Simulation summary

[DFT-r2SCAN] Zr5Ga3O in P63/mcm, No. 193: electronic DOS at the Fermi energy = 0.54 per eV per atom